tetragonal ScZrTaO$_6$ (P4$_2$nm), (001)-plane biaxial strain: -1.2%
functional: MACE-MPA-0+D3(BJ) (machine-learned potential)
remark: without LO-TO splitting
maximum zone-center phonon frequency (no LO-TO splitting): 829 1/cm

tetragonal LaNi$_2$P$_2$ (I4/mmm)
functional: MACE-MPA-0 (machine-learned potential)
remark: without LO-TO splitting
maximum zone-center phonon frequency (no LO-TO splitting): 296 1/cm

orthorhombic Ni$_3$S (Cmcm), +4.5% (001) biaxial strain, out-of-plane dimension fixed
functional: PBEsol
remark: without LO-TO splitting
maximum zone-center phonon frequency (no LO-TO splitting): 371 1/cm

monoclinic ordered HgGa$_{0.5}$Al$_{0.5}$ (C2/m), in the Zn$_2$GaAl lattice
functional: HSE06
remark: without LO-TO splitting
maximum zone-center phonon frequency (no LO-TO splitting): 293 1/cm

monoclinic GaCl$_2$I (C2/m), pressurized to 6 GPa
functional: rVV10
remark: doubtful: it relaxed to a cell whose proportions differ from the given one's by over 8%; without LO-TO splitting
maximum zone-center phonon frequency (no LO-TO splitting): 402 1/cm

orthorhombic In$_4$AlPAs$_4$ (Imm2)
functional: PET-OMAD-S (machine-learned potential)
remark: without LO-TO splitting
maximum zone-center phonon frequency (no LO-TO splitting): 344 1/cm

L12 Pt3Sn (Pm-3m), -2% biaxial strain in the (001) plane
functional: PBEsol
remark: without LO-TO splitting
maximum zone-center phonon frequency (no LO-TO splitting): 188 1/cm

orthorhombic Hf$_2$CrN$_3$ (Immm), (001)-plane biaxial strain: -0.75%
functional: MACE-MPA-0 (machine-learned potential)
remark: without LO-TO splitting
maximum zone-center phonon frequency (no LO-TO splitting): 517 1/cm

cubic WMo$_2$Cr (F$\bar{4}$3m), (001)-plane biaxial strain: -0.75%
functional: MACE-MPA-0 (machine-learned potential)
remark: without LO-TO splitting
maximum zone-center phonon frequency (no LO-TO splitting): 256 1/cm

cubic YScCuIn (F$\bar{4}$3m)
functional: PBEsol
remark: without LO-TO splitting
maximum zone-center phonon frequency (no LO-TO splitting): 183 1/cm

rhombohedral In$_2$Al$_2$P$_3$Sb (R3m), (11$\bar{2}$0)-plane biaxial strain: +1%
functional: PET-OMat-S (machine-learned potential)
remark: without LO-TO splitting
maximum zone-center phonon frequency (no LO-TO splitting): 411 1/cm

WMoPt4 (P4/mmm), +1.6% uniaxial strain along [001]
functional: r²SCAN
remark: without LO-TO splitting
maximum zone-center phonon frequency (no LO-TO splitting): 228 1/cm